Calculated properties

| formula | symmetry | theory | result |
|---|---|---|---|
| wesselsite (strontium copper tetrasilicate) | - | r2SCAN | rms displacement of Sr along c at 298 K 0.089 angstrom; u_rms,⊥c(Sr, 298 K) 0.096 angstrom; rms displacement of Cu along c at 298 K 0.105 angstrom; u_rms,⊥c(Cu, 298 K) 0.068 angstrom; rms displacement of Si along c at 298 K 0.090 angstrom; u_rms,⊥c(Si, 298 K) 0.074 angstrom |
| Cu6Fe2SnS8 | P-4m2 | r2SCAN | rms displacement of Cu along c at 298 K 0.122 angstrom; u_rms,⊥c(Cu, 298 K) 0.118 angstrom; rms displacement of Fe along c at 298 K 0.074 angstrom; u_rms,⊥c(Fe, 298 K) 0.094 angstrom; rms displacement of Sn along c at 298 K 0.093 angstrom; u_rms,⊥c(Sn, 298 K) 0.090 angstrom |
| tetragonal GeLi₂S₄Sr | I-42m, no. 121 | r2SCAN | rms displacement of Li along c at 298 K 0.172 angstrom; u_rms,⊥c(Li, 298 K) 0.128 angstrom; rms displacement of Sr along c at 298 K 0.107 angstrom; u_rms,⊥c(Sr, 298 K) 0.106 angstrom; rms displacement of Ge along c at 298 K 0.094 angstrom; u_rms,⊥c(Ge, 298 K) 0.086 angstrom |
| NaVS2 | R3m | r2SCAN | rms displacement of Na along c at 298 K 0.114 angstrom; u_rms,⊥c(Na, 298 K) 0.128 angstrom; rms displacement of V along c at 298 K 0.087 angstrom; u_rms,⊥c(V, 298 K) 0.093 angstrom; rms displacement of S along c at 298 K 0.086 angstrom; u_rms,⊥c(S, 298 K) 0.089 angstrom |
| perovskite sodium uranate(V) | - | r²SCAN+U | rms displacement of Na along the a axis at 298 K 0.129 angstrom; u_rms(Na) along b at 298 K 0.134 angstrom; rms displacement of Na along c at 298 K 0.115 angstrom; rms displacement of U along the a axis at 298 K 0.058 angstrom; u_rms(U) along b at 298 K 0.059 angstrom; rms displacement of U along c at 298 K 0.059 angstrom |
| tetragonal Ba₂CuO₆Os | I4/mmm, no. 139 | r2SCAN | rms displacement of O along c at 298 K 0.103 angstrom; u_rms,⊥c(O, 298 K) 0.100 angstrom |
| Mg2FeAsO6 | R3 | r²SCAN+U | rms displacement of Mg along c at 298 K 0.072 angstrom; u_rms,⊥c(Mg, 298 K) 0.066 angstrom; rms displacement of Fe along c at 298 K 0.064 angstrom; u_rms,⊥c(Fe, 298 K) 0.061 angstrom; rms displacement of As along c at 298 K 0.052 angstrom; u_rms,⊥c(As, 298 K) 0.051 angstrom |
| YScV2O8 | I-4m2 | r2SCAN | rms displacement of O along c at 298 K 0.101 angstrom; u_rms,⊥c(O, 298 K) 0.102 angstrom |
| hexagonal FeH₂KO₆P₂ | P6₃mc, no. 186 | r²SCAN+U | rms displacement of P along c at 298 K 0.094 angstrom; u_rms,⊥c(P, 298 K) 0.078 angstrom; rms displacement of O along c at 298 K 0.145 angstrom; u_rms,⊥c(O, 298 K) 0.123 angstrom |
| rhombohedral CoGaLa₂O₆ | R-3, no. 148 | r²SCAN+U | rms displacement of O along c at 298 K 0.092 angstrom; u_rms,⊥c(O, 298 K) 0.083 angstrom |
| 3R-MoSeS | R3m | r²SCAN+rVV10 | rms displacement of Mo along c at 298 K 0.079 angstrom; u_rms,⊥c(Mo, 298 K) 0.060 angstrom; rms displacement of Se along c at 298 K 0.082 angstrom; u_rms,⊥c(Se, 298 K) 0.072 angstrom; rms displacement of S along c at 298 K 0.083 angstrom; u_rms,⊥c(S, 298 K) 0.074 angstrom |
| NaSm3GeS7 | P63 | r2SCAN | rms displacement of Na along c at 298 K 0.096 angstrom; u_rms,⊥c(Na, 298 K) 0.096 angstrom; rms displacement of Sm along c at 298 K 0.092 angstrom; u_rms,⊥c(Sm, 298 K) 0.085 angstrom; rms displacement of Ge along c at 298 K 0.073 angstrom; u_rms,⊥c(Ge, 298 K) 0.087 angstrom |
| La2Ta3O8S2 | Pnnm | r2SCAN | rms displacement of La along the a axis at 298 K 0.078 angstrom; u_rms(La) along b at 298 K 0.074 angstrom; rms displacement of La along c at 298 K 0.063 angstrom; rms displacement of Ta along the a axis at 298 K 0.056 angstrom; u_rms(Ta) along b at 298 K 0.065 angstrom; rms displacement of Ta along c at 298 K 0.059 angstrom |
| BaEu2PtO5 | P-4b2 | r2SCAN | rms displacement of Ba along c at 298 K 0.098 angstrom; u_rms,⊥c(Ba, 298 K) 0.087 angstrom; rms displacement of Eu along c at 298 K 0.072 angstrom; u_rms,⊥c(Eu, 298 K) 0.071 angstrom; rms displacement of Pt along c at 298 K 0.055 angstrom; u_rms,⊥c(Pt, 298 K) 0.065 angstrom |
| beta-silicon triboride | - | r2SCAN | rms displacement of Si along the a axis at 298 K 0.074 angstrom; u_rms(Si) along b at 298 K 0.057 angstrom; rms displacement of Si along c at 298 K 0.061 angstrom; rms displacement of B along the a axis at 298 K 0.061 angstrom; u_rms(B) along b at 298 K 0.061 angstrom; rms displacement of B along c at 298 K 0.061 angstrom |
| orthorhombic Cr₂MgO₆ | Amm2, no. 38 | r²SCAN+U | rms displacement of O along the a axis at 298 K 0.125 angstrom; u_rms(O) along b at 298 K 0.137 angstrom; rms displacement of O along c at 298 K 0.183 angstrom |
| triclinic CdHK₂S₄Sb | P-1, no. 2 | r²SCAN+rVV10 | rms displacement of K along the a axis at 298 K 0.187 angstrom; u_rms(K) along b at 298 K 0.160 angstrom; rms displacement of K along c at 298 K 0.162 angstrom; rms displacement of Cd along the a axis at 298 K 0.144 angstrom; u_rms(Cd) along b at 298 K 0.144 angstrom; rms displacement of Cd along c at 298 K 0.136 angstrom |
| Ba2Fe(BO3)2 | P-1 | r²SCAN+U | rms displacement of Ba along the a axis at 298 K 0.083 angstrom; u_rms(Ba) along b at 298 K 0.080 angstrom; rms displacement of Ba along c at 298 K 0.109 angstrom; rms displacement of Fe along the a axis at 298 K 0.075 angstrom; u_rms(Fe) along b at 298 K 0.091 angstrom; rms displacement of Fe along c at 298 K 0.089 angstrom |
| rhombohedral CdO₆PtSr₃ | R-3c, no. 167 | r2SCAN | rms displacement of Sr along c at 298 K 0.079 angstrom; u_rms,⊥c(Sr, 298 K) 0.076 angstrom; rms displacement of Cd along c at 298 K 0.063 angstrom; u_rms,⊥c(Cd, 298 K) 0.087 angstrom; rms displacement of Pt along c at 298 K 0.053 angstrom; u_rms,⊥c(Pt, 298 K) 0.056 angstrom |
| orthorhombic MgNiO₄Sn | Imma, no. 74 | r²SCAN+U | rms displacement of Mg along the a axis at 298 K 0.071 angstrom; u_rms(Mg) along b at 298 K 0.073 angstrom; rms displacement of Mg along c at 298 K 0.072 angstrom; rms displacement of Ni along the a axis at 298 K 0.066 angstrom; u_rms(Ni) along b at 298 K 0.067 angstrom; rms displacement of Ni along c at 298 K 0.065 angstrom |
| SrRu2O8 | R-3 | r2SCAN | rms displacement of Sr along c at 298 K 0.145 angstrom; u_rms,⊥c(Sr, 298 K) 0.121 angstrom; rms displacement of Ru along c at 298 K 0.141 angstrom; u_rms,⊥c(Ru, 298 K) 0.122 angstrom; rms displacement of O along c at 298 K 0.182 angstrom; u_rms,⊥c(O, 298 K) 0.161 angstrom |
| rhombohedral IrK₂O₇Sm₂ | R-3c, no. 167 | r2SCAN | rms displacement of O along c at 298 K 0.091 angstrom; u_rms,⊥c(O, 298 K) 0.101 angstrom |
| orthorhombic tantalum dioxide | Pbca, no. 61 | r2SCAN | rms displacement of Ta along the a axis at 298 K 0.054 angstrom; u_rms(Ta) along b at 298 K 0.053 angstrom; rms displacement of Ta along c at 298 K 0.053 angstrom; rms displacement of O along the a axis at 298 K 0.069 angstrom; u_rms(O) along b at 298 K 0.073 angstrom; rms displacement of O along c at 298 K 0.073 angstrom |
| tetragonal MoO₄Ta | I4₁md, no. 109 | r²SCAN+U | rms displacement of Ta along c at 298 K 0.063 angstrom; u_rms,⊥c(Ta, 298 K) 0.062 angstrom; rms displacement of Mo along c at 298 K 0.057 angstrom; u_rms,⊥c(Mo, 298 K) 0.057 angstrom; rms displacement of O along c at 298 K 0.070 angstrom; u_rms,⊥c(O, 298 K) 0.086 angstrom |
| RbCo2Se3 | Cmcm | r2SCAN | rms displacement of Rb along the a axis at 298 K 0.180 angstrom; u_rms(Rb) along b at 298 K 0.227 angstrom; rms displacement of Rb along c at 298 K 0.156 angstrom; rms displacement of Co along the a axis at 298 K 0.126 angstrom; u_rms(Co) along b at 298 K 0.155 angstrom; rms displacement of Co along c at 298 K 0.110 angstrom |
| trigonal CdMgSSe | P3m1, no. 156 | r²SCAN+rVV10 | rms displacement of Mg along c at 298 K 0.129 angstrom; u_rms,⊥c(Mg, 298 K) 0.119 angstrom; rms displacement of Cd along c at 298 K 0.135 angstrom; u_rms,⊥c(Cd, 298 K) 0.143 angstrom; rms displacement of Se along c at 298 K 0.119 angstrom; u_rms,⊥c(Se, 298 K) 0.129 angstrom |
| hexagonal CsS₄TlY₂ | P-6m2, no. 187 | r²SCAN+rVV10 | rms displacement of Cs along c at 298 K 0.111 angstrom; u_rms,⊥c(Cs, 298 K) 0.122 angstrom; rms displacement of Tl along c at 298 K 0.158 angstrom; u_rms,⊥c(Tl, 298 K) 0.140 angstrom; rms displacement of Y along c at 298 K 0.096 angstrom; u_rms,⊥c(Y, 298 K) 0.083 angstrom |
| rhombohedral scandium dihydrogen phosphate | R3c, no. 161 | r2SCAN | rms displacement of O along c at 298 K 0.144 angstrom; u_rms,⊥c(O, 298 K) 0.161 angstrom |
| VP2O7 | Fdd2 | r²SCAN+U | rms displacement of V along the a axis at 298 K 0.076 angstrom; u_rms(V) along b at 298 K 0.076 angstrom; rms displacement of V along c at 298 K 0.109 angstrom; rms displacement of P along the a axis at 298 K 0.073 angstrom; u_rms(P) along b at 298 K 0.080 angstrom; rms displacement of P along c at 298 K 0.092 angstrom |
| monoclinic Cl₃O₇Pr₃Si₂ | P2₁, no. 4 | r2SCAN | rms displacement of O along the a axis at 298 K 0.091 angstrom; u_rms(O) along b at 298 K 0.090 angstrom; rms displacement of O along c at 298 K 0.088 angstrom; rms displacement of Cl along the a axis at 298 K 0.099 angstrom; u_rms(Cl) along b at 298 K 0.109 angstrom; rms displacement of Cl along c at 298 K 0.100 angstrom |
| tetragonal As₄BeCdSn₂ | I-4, no. 82 | r²SCAN+rVV10 | rms displacement of As along c at 298 K 0.096 angstrom; u_rms,⊥c(As, 298 K) 0.098 angstrom |
| tetragonal CdMgO₄Zn₂ | I-42m, no. 121 | r2SCAN | rms displacement of O along c at 298 K 0.097 angstrom; u_rms,⊥c(O, 298 K) 0.089 angstrom |